Q: What does r2SCAN+rVV10 give for one Ar atom in silicon-rich hydrogenated amorphous silicon nitride (SiN:H) with 13% H (modelled as Si52N56H16) (at one cell's bottleneck, in a ring of 6 Si and 4 N atoms, centred 1.83 Å from the nearest atom of the undisturbed glass, closest contact Ar to N 2.42 Å, at the transition state) (remark: the glass is a bond-switching model)?
A: The harmonic wavenumber of the guest with the glass held still (highest mode) is 390 cm-1 and the harmonic wavenumber of the guest with the glass held still (2nd highest mode) is 280 cm-1.

Task: estimate the rev-vdW-DF2 result for CH₃OH* → CH₃* + OH* on Mo(110) precovered with 5.3 Cl atoms/nm² (1.12 nm² cell) (remark: this method missed its lab check on clean surfaces' barriers; the layer rearranges into a higher form than its reference, and a lower one may exist; a structure isn't fully relaxed; a lower path, on which other bonds change too, may exist).
Answer: reverse activation barrier from the separately adsorbed products 2.48 eV

Q: What does r2SCAN+rVV10 give for the band of the antisymmetric N-H stretch of NH2 bonded to Si (2 modes per cell) at the reacting site after the step N-H* + HfCl4 → N-HfCl3* + HCl on β-Si₃N₄(101̄0) surface terminated with 4.5 NH₂ and 4.5 NH per nm² (1.3 nm² cell) (remark: such values missed their lab check in r2SCAN+rVV10; the product may have lower forms)?
A: The harmonic wavenumber of the band's lowest mode is 3607 cm-1 and the harmonic wavenumber of the band's highest mode is 3611 cm-1.

Q: What does r2SCAN+rVV10 give for a ZrSSe (Se-Zr-S from the bottom) on HfSe₂ bilayer sliding from AbC AcB to AbC BaC stacking (sites lettered from the bottom, anions in capitals, strained to a common lattice) (remark: not checked against measurements)?
A: The lattice constant is 3.741 Å, the biaxial strain of the HfSe2 layer is -0.20 %, the biaxial strain of the ZrSSe (Se-Zr-S from the bottom) layer is 0.21 %, the magnitude of the electrostatic potential step across a lone ZrSSe layer on this lattice is 0.076 V, the change in the electrostatic potential step (vacuum above minus below) is -132.2 mV and the switchable 2D polarization (half the magnitude of the change in the vertical dipole per area) is 0.585 pC/m.